First-principles data

MACE-MPA-0 (machine-learned potential) gives TiNb₃Mo₂C₃ (P3m1, no. 156) a shear modulus (Hill average) of 75.96 GPa, a Young's modulus (Hill average) of 205.7 GPa, an elastic constant C11 of 398.4 GPa, an elastic constant C12 of 162.7 GPa, an elastic constant C13 of 146.6 GPa and an elastic constant C33 of 403.3 GPa.
SevenNet-l3i5 (machine-learned potential) gives ordered TaAs₀.₅P₀.₅ (Imm2, no. 44) a shear modulus (Hill average) of 88.06 GPa and a Young's modulus (Hill average) of 228.0 GPa.
PBEsol predicts that a neutral missing fluorine atom in alpha-AlF₃ (R3̄c, no. 167) (32-atom supercell) has a net spin moment of the cell of 1 μB and a largest spin moment on one atom of 0.077 μB.
vdW-DF-cx predicts that a neutral copper antisite on the aluminum site (site 3 of 4) in CuAl₇ (C2/m, no. 12) (32-atom supercell) has a density of states within about 0.4 eV of the Fermi level of 0.367 states/eV per atom.